Calculated properties

r2SCAN+U run on MnLiPO4 [#63], (010) facet, a half-occupied layer of O termination above Li, from the bulk band edges finished: electron affinity = 2.78 eV
HSE06 run on C11H10Cl2CuIN2S2 [#2], (010) facet, HCl termination above H, from the bulk band edges finished: electron affinity = 2.78 eV
HSE06 run on double perovskite CaBa2TeO6, (110) facet, 2 O termination above Ba2CaTeO2, from the bulk band edges finished: electron affinity = 1.54 eV
r²SCAN run on MoCaSr2O6 [#59], (100) facet, 2 O termination above Sr2CaMoO2, from the bulk band edges finished: electron affinity = 3.69 eV
r²SCAN run on AgLaO2 [#194], (10-10) facet, AgO2 termination above 2 La, from the bulk band edges finished: electron affinity = 2.22 eV
HSE06 run on CoCu2Ba2O2S2 [#139], (101) facet, a half-occupied layer of O termination above Ba, from the bulk band edges finished: electron affinity = 1.35 eV
r²SCAN run on GaAl4P5 [Imm2], (010) surface, ending in GaP over AlP, from the bulk band edges finished: electron affinity = 4.02 eV
r²SCAN run on AgTiO5As [#15], (11-1) facet, Ag termination above O, from the bulk band edges finished: electron affinity = 5.04 eV
r2SCAN+U run on Mo2La5O12 [#1], (010) facet, 2 La termination above 4 O, from the bulk band edges finished: electron affinity = 1.05 eV
HSE06 run on Bi12SiO20 [I23], (110) surface, ending in Bi over 3 O, from the bulk band edges finished: electron affinity = 2.52 eV
r2SCAN+rVV10 run on C8H7CoN3O2S2 [#2], (011) facet, S termination above C, from the bulk band edges finished: electron affinity = 4.37 eV
r²SCAN run on HgBeS2 [Pna21], (100) surface, ending in S over Hg, from the bulk band edges finished: electron affinity = 4.22 eV